Calculated properties

SiMe4 adsorbed on bare monoclinic HfO2(-111) (coverage 0.76 per nm², intact) was studied in HSE06-D3//r2SCAN+rVV10 (remark: not checked against measurements), where its binding energy to the surface (negative if bound) equals -0.82 eV. An O vacancy in monoclinic ordered Hf₀.₅Zr₀.₅O₂ in Pc (polar orthorhombic phase, Hf and Zr in alternate (001) planes, charge +1, spin 1/2, on the O site with 1 Hf and 2 Zr at a mean 2.11 Å, about C1 symmetry, nucleus: Zr with 6 O at 2.10 to 2.22 Å, with the most spin) was studied in DD-PBE0 on HSE06 geometries, where its ⁹¹Zr quadrupole coupling constant CQ equals -56.0 MHz and its site spin magnetisation (Voronoi-cell integration) equals 0.274 electrons. an overlayer of I atoms on the mixed Mo/Si termination of tetragonal MoSi₂(110) (1.25 nm² cell) was studied in r2SCAN+rVV10//rev-vdW-DF2 (remark: not checked against measurements; the surface itself rearranges), where its adlayer formation energy per adsorbate at 8.0/nm², with gas-phase I2 as the reference state equals -1.30 eV. Within transition-state theory on rev-vdW-DF2//r2SCAN+rVV10, the etch step (*Si)3SiF + HF(g) + HF(g) → (*Si)2SiF2 + *SiH + HF(g) (HF breaking the Si-Si back bond, with a second HF as the proton's relay) on Si(111) with one H on each top Si atom (1.15 nm² cell) (remark: r2SCAN+rVV10 missed its lab check on barriers) is found to have a base-10 logarithm of the forward rate constant in s⁻¹ at 25 °C, with the adsorbed state as the initial state of -15.9, a base-10 logarithm of the forward rate constant in s⁻¹ at 250 °C, with the adsorbed state as the initial state of -3.7 and a base-10 logarithm of the forward rate constant in s⁻¹ at 600 °C, with the adsorbed state as the initial state of 2.7. Ca and Hf co-doped wurtzite Al₀.₆₇Sc₀.₃₃N (8.33% and 8.33% of cation sites, respectively) (stress-free, one quasi-random Al24Sc16Hf4Ca4N48 cell) was studied in r2SCAN+rVV10, where its mass density equals 4.090 g/cm^3, its effective polar phonon wavenumber perpendicular to c equals 575 cm-1 and its effective polar phonon frequency along c equals 421 cm-1. Within transition-state theory on rev-vdW-DF2//r2SCAN+rVV10, the reaction O-H* + Mo(cht)(CO)3 → O-Mo(CO)3(cht·H)* (Mo(cht)(CO)3 = tricarbonyl(cycloheptatriene)molybdenum) at a full inhibitor layer of trimethoxy(propyl)silane (bound by Si(nPr)(OMe)3 + H* → SiC5H13O2* + CH4O; 2.8 per nm²) on a-SiO₂ (4.1 OH/nm²) (1.45 nm² cell, gas at 10 Pa) (remark: not checked against measurements; from a constrained structure, not a true saddle; one patch of a glass that a learned potential made; the slab has a lower form; with estimated vibrations) is found to have a common logarithm of the forward reaction rate coefficient (per second, from the adsorbed state) at 250 °C of -14.8. Within PBE0-D3(BJ) on r2SCAN+rVV10 geometries, the reaction Si-OH + HCl → Si-Cl + H2O of one molecule with one Si-OH bond in non-crystalline SiO₂ with 1 mol of OH per 6 mol of Si (simulation cell Si₃₆O₇₅H₆) (at one 1.62 Å bond picked for a low transition state, with the attacked Si bonded to 4 O, and the leaving O to 1 H and 1 Si at an angle of 118° to the bond) (remark: the glass is a bond-switching model) is found to have a calculated band gap at Γ of the host cell before the molecule is added of 8.32 eV, a calculated HOMO–LUMO gap of the reactant-complex cell at Γ of 7.57 eV and a calculated Eg (supercell, Γ, product state) of 8.26 eV. An O atom (bonded to 3 In and 1 Zn; 3.05 Å from the defect) at an O vacancy holding one H (charge -1; as H on metal; the missing O was bonded to 3 In and 1 Zn; nearest metals Zn at 1.8 Å, In at 1.8 Å, In at 2.2 Å, Zn at 2.9 Å and In at 3.2 Å) in amorphous oxide of In and Zn in the atomic ratio 2:1 was studied in DFT (r2SCAN) (remark: such values missed their lab check; a learned potential made the glass; it may ionize in a larger cell; metals trap two of the electrons, and in HSE06 such forms are almost never as stable as charge +1; the sign means little, as η is near 1), where its nuclear quadrupole coupling constant C_Q of ¹⁷O equals 2.00 MHz and its asymmetry ηQ of the quadrupole coupling tensor equals 0.92. Within hybrid DFT (HSE06), V_O defect in amorphous InGaZnO₄ (mean over 4 sites with 2 In + 2 Zn around the O site) (remark: a learned potential made the glass; not checked against measurements) is found to have a lowest one-hop vacancy diffusion barrier, q = +2 of 0.79 eV. tetragonal Os₂Al₃ in I4/mmm (0.2 at.% excess Os) was studied in r2SCAN + transition-state theory with r2SCAN vibrations (remark: this method missed its lab check on diffusion in compounds; uses lower magnetic states in which it wasn't relaxed; a lower path may exist), where its in-plane (basal) diffusion activation energy Q of Al at 300 °C (net atomic transport, not tracer) equals 2.99 eV, its common logarithm of the basal-plane net-transport diffusivity (not the tracer value) of aluminum in cm²/s at 100 °C equals -42.4, its common logarithm of the basal-plane net-transport diffusivity (not the tracer value) of aluminum in cm²/s at 300 °C equals -28.3, its common logarithm of the basal-plane net-transport diffusivity (not the tracer value) of aluminum in cm²/s at 400 °C equals -24.4, its D0,⟂c(Al), net-transport diffusion coefficient, not tracer equals 0.01 cm²/s and its basal-plane activation volume ΔV* of the net-transport diffusion coefficient of Al (not the tracer coefficient) equals 0.47 atomic volumes. A Cl atom (bonded to Si of the surface) of reacted TiCl4 (split into Cl3Ti (on Ni and Si) and Cl (on Si)) on bare Pnma-NiSi(010) (shortest cell edge along b) (coverage 0.89 per nm²) was studied in RPBE ΔSCF on r2SCAN+rVV10 geometries (remark: not checked against measurements; the thin slab distorts; the surface is metastable, as it has a lower form; other products may be lower), where its Cl 2p3/2 CLS vs. Ti-bonded Cl in gas-phase TiCl₄ (WF of the adsorbate-free surface added) equals -2.97 eV. A C atom (in C2H6N; bonded to 3 H and N; one of 2 alike) of reacted SiMe2(NMe2)2 (split into C4H12NSi (on Al and N) and C2H6N (on Al)) on clean (10-10) surface of AlN (coverage 1.08 per nm²) was studied in HSE06 ΔSCF on r2SCAN+rVV10 geometries (remark: its lab check passed, but had no case like this; other products may be lower), where its C 1s core-electron binding energy (CEBE) from the adsorbate-free substrate's vacuum level on a scale anchored to one measured line equals 290.16 eV. AlClF adsorbed on the Al/Ni termination of NiAl(110) was studied in RPBE//rev-vdW-DF2 (remark: the same calculation in rev-vdW-DF2 missed its lab check), where its formation energy relative to Al(s), HCl(g), HF(g) and H₂(g) equals -3.11 eV. Within r2SCAN on r2SCAN+rVV10 geometries, a surface W atom (bonded to H and 10 W, and to C and Si of the adsorbate; 0.1 Å above the adsorbate-free surface's top heavy atom; one of 2 alike) beside reacted SiHMe3 (split into C3H9Si (on W) and H (on W)) on pristine W(110) (coverage 0.88 per nm²) (remark: other products may be lower) is found to have an initial-state Bader charge of W (no core hole) of 0.13 e and a QTAIM charge of W in the presence of the core hole, including the hole's charge of -0.47 e. Within DFT (r2SCAN), a H interstitial in 2H-tungsten diselenide (2H polytype, at the measured lattice, charge +1, D3h symmetry, local vibrational mode: the 2nd highest of 2) is found to have a fractional contribution of the defect's hydrogen atom to the kinetic energy of the mode of 0.99 and an inclination to the c axis of the motion of the hydrogen atom in the defect of 0 °. breakdown of CH₂C(C)C already adsorbed on ruthenium (0001) into CH₂CC* and adsorbed C was studied in RPBE//rev-vdW-DF2 (remark: not checked against measurements), where its reaction energy with each species adsorbed separately equals -0.70 eV. The reaction SiH3CH3(g) → SiH2CH3* + H* (dissociative adsorption) at the two atoms of one dimer (bare Si and bare Si) on clean silicon (001) 2×1 surface with one tin atom in the nearest like top-layer site not bonded to the site (2.36 nm² cell) was studied in HSE06-D3(BJ)//r2SCAN+rVV10 (remark: not checked against measurements), where its adsorption energy before reaction (negative if bound) equals -0.75 eV and its overall reaction energy, from the separated reactants to the product equals -2.37 eV. the loss of one F atom from adsorbed Al(CH₃)F to the Al/Rh-terminated RhAl(110) surface, leaving Al(CH₃)* and F* was studied in harmonic transition-state theory on r2SCAN+rVV10//rev-vdW-DF2 (remark: the same calculation in rev-vdW-DF2 missed its lab check on barriers), where its log10 of the forward rate constant in s⁻¹ at 200 °C equals 3.9, its log10 of the forward rate constant in s⁻¹ at 300 °C equals 5.6, its log10 of the forward rate constant in s⁻¹ at 400 °C equals 6.7 and its log10(k_rev/s⁻¹) at 300 °C, per site at unit coverages equals 10.6. Within LAK on r2SCAN geometries, a Zn atom (neighbours O at 1.85, 1.95 and 1.96 Å; nearest metal Ga at 3.01 Å; 2.14 Å from the defect) at an O vacancy (charge +1; the missing O was bonded to 1 Ga and 2 Zn; nearest metals Ga at 1.7 Å, Zn at 2.0 Å, Zn at 2.1 Å, Zn at 2.9 Å and Zn at 3.8 Å) in amorphous oxide of Ga and Zn in the atomic ratio 1:1 (remark: not checked against measurements; a learned potential made the glass; the isotropic part lacks core polarization; this form is never the stable one in HSE06) is found to have a ⁶⁷Zn isotropic hyperfine parameter A_iso of -10.2 MHz, a zinc-67 principal hyperfine parameter A of smallest magnitude of -2.6 MHz, a principal ⁶⁷Zn HFCC (middle in magnitude) of -12.4 MHz and a principal ⁶⁷Zn hyperfine coupling constant of largest magnitude of -15.6 MHz. An F atom (bonded to Mo; F-Mo 1.85 Å) of intact adsorbed MoF6 on bare α-Al₂O₃ (0001) substrate (coverage 0.73 per nm²) was studied in PBEsol ΔSCF on r2SCAN+rVV10 geometries (remark: its lab check passed, but had no case like this; partly dissociated, with a bond stretched by over 18%; at best metastable, as a reacted form is lower; a bond of the surface opens; less sure, as electrons probably drifted into a level that the hole pulls down; a charge-transfer final state, so the main line may lie higher), where its F 1s core-electron binding energy (CEBE) from the adsorbate-free substrate's vacuum level on a scale anchored to one measured line equals 689.79 eV. the gas-phase ion-pair formation e⁻ + GeHMe2Cl → GeHMe2⁺ + Cl⁻ + e⁻ was studied in ωB97M-V//ωB97X-D3(BJ) (remark: not checked against measurements), where its thermodynamic threshold (T = 0 K) equals 7.49 eV. Within hybrid DFT (HSE06), the H-vacancy pair (Hᵢ–V_N) in sinoite (disilicon dinitride oxide) (charge +1, spin 1/2, about C1 symmetry, nucleus: O with 2 Si at 1.59 to 1.64 Å, 4.62 Å from the atom with the most spin) (remark: this charge is never the stable one) is found to have a smallest-magnitude principal value of the ¹⁷O hyperfine tensor of -10.1 MHz, an intermediate-magnitude principal value of the ¹⁷O hyperfine tensor of -10.5 MHz, a largest-magnitude principal value of the ¹⁷O hyperfine tensor of -27.7 MHz and a core-polarization contribution to the ¹⁷O isotropic hyperfine coupling constant of 4.42 MHz. Y on Mo's site in Mo in Im-3m was studied in r2SCAN + defect scattering theory, where its dilute-limit defect resistivity per at.% equals 3.10 μΩ cm per at.%. Within r2SCAN-D4//PBE0-D3(BJ), the gas-phase reaction TiH(OiPr)3 → Ti(OiPr)2 + iPrOH (remark: not checked against measurements) is found to have a ΔrH(298 K) of 300.1 kJ/mol. Within TASK, a Si dangling bond (backed by three Si, a centre of the Pb family) near the interface of SiO₂ on Si₀.₇₅Ge₀.₂₅(110) with the in-plane lattice parameter of the Si₀.₇₅Ge₀.₂₅ fixed to that of Si (1.0 Å into the Si0.75Ge0.25 from interface 1) (remark: one site in one model; shallow levels aren't counted) is found to have a stable defect charge at EF − EV = 0, with EV that of Si₀.₇₅Ge₀.₂₅ of 0.00 e and a stable defect charge state at EF = EC of Si₀.₇₅Ge₀.₂₅ of -1 e. Within HSE06 on r2SCAN+rVV10 geometries, polar orthorhombic Hf₀.₅Zr₀.₅O₂ (space group 29) with cation-site Zn at 6.25% and compensating O vacancies on 3.12% of the O sublattice (stress-free, one quasi-random Hf15Zr15Zn2O62 cell, uniform polarization reversal with oxygen crossing the cation planes, through Pbcm) (remark: not checked against measurements) is found to have a polarization switching barrier of 184.1 meV per formula unit. gaseous Fe(acac)2 (name: bis(acetylacetonato)iron) was studied in ωB97X-D3(BJ), where its ZPE equals 6.169 eV. Ethanol adsorbed on amorphous Ta2O5 with 4.7 OH per nm² (1.27 nm² cell) was studied in rev-vdW-DF2//r2SCAN+rVV10 (remark: not checked against measurements; one patch of a glass that a learned potential made; the slab has a lower form), where its adsorption energy of the intact molecule, negative when bound equals -1.05 eV. Within rev-vdW-DF2, solid B3N3H6 (SMILES B1NBNBN1) (molecular crystal, space group P43212, 4 formula units per primitive cell) (remark: this method missed its lab check on differences between like compounds; probably too high, as the crystal has no thermal expansion or disorder) is found to have a subl. entropy (298 K, 1 bar) of 158 J/(mol K). ring-C5 adsorbed on Ir(111) (ring-C5: a ring of bare carbon atoms) was studied in optB88-vdW//rev-vdW-DF2 (remark: the same calculation in rev-vdW-DF2 missed its lab check), where its formation energy relative to CH₄(g) and H₂(g) equals 10.50 eV. Within transition-state theory with Eckart tunneling on PBE0-D3(BJ)//ωB97X-D3(BJ), the gas-phase reaction Si(CH3)3(NHSi(CH3)3) + SiH(OSiH3)3 → Si(CH3)3(Si(OSiH3)3) + Si(CH3)3(NH2) (second reactant: a molecular model of a hydride; surface modeled: silica) (remark: not checked against measurements) is found to have a decadic logarithm of the reaction rate constant in cm³ per molecule per second at 100 °C in the high-pressure limit of -45.3, a decadic logarithm of the reaction rate constant in cm³ per molecule per second at 200 °C in the high-pressure limit of -39.2, a decadic logarithm of the reaction rate constant in cm³ per molecule per second at 300 °C in the high-pressure limit of -35.3 and a decadic logarithm of the reaction rate constant in cm³ per molecule per second at 400 °C in the high-pressure limit of -32.5. Within RPBE on r2SCAN geometries, one impact of a neutral 6.8 eV Xe atom on bare Pt(111) (incident at 45° from the normal, on a line that passes 1.37 Å from Pt at the top and 0.74 Å from Pt at the top, slab at 0 K, at the moment of the greatest force on the projectile) (remark: not checked against measurements; one trajectory, not a mean) is found to have a potential energy relative to the slab at rest and the projectile at infinity of 3.40 eV.